{"compound": "HfNbIr2O8 (hafnium niobium iridium oxide)", "space_group": "C2/m", "method": "PBEsol", "formation energy [eV per atom]": -1.99}
{"compound": "K2TaNbO6 (potassium tantalum niobium oxide)", "space_group": "P4mm", "system": "(001) biaxial strain, ε = -2%", "method": "SevenNet-l3i5 (machine-learned potential)", "volume [Å³ per atom]": 13.3}
{"compound": "intermetallic HfTi3", "space_group": "Imm2", "system": "+1.2% strain applied along the [100] axis", "method": "PBEsol", "density of states within about 0.2 eV of the Fermi level [states/eV per atom]": 1.083, "mean Fermi velocity [10⁵ m/s]": 2.596, "energy relative to the unstrained cell [meV/atom]": 0.951, "uniaxial stress, positive in tension [GPa]": 1.169}
{"compound": "Li2Cr3OsO8 (lithium chromium osmium oxide)", "space_group": "R3m", "method": "PBE+U", "net magnetic moment [μB per atom]": 0.00}
{"compound": "CoZnO2 (cobalt zinc oxide)", "space_group": "Cm", "method": "BLYP", "net magnetic moment [μB per atom]": 0.75}
{"compound": "CdZn3S4", "space_group": "P3m1", "method": "PBEsol", "formation energy [eV per atom]": -0.76}
{"compound": "InGaP2 (indium gallium phosphide)", "space_group": "R-3m", "method": "RPBE", "density of states within about 0.2 eV of the Fermi level [states/eV per atom]": 0.538}
{"compound": "intermetallic Na3Hg2", "space_group": "P4/mbm", "method": "PBE", "formation energy [eV per atom]": -0.21, "expt.": "Na3Hg2 (P42/mnm): formation enthalpy -96 kJ/mol (298 K)"}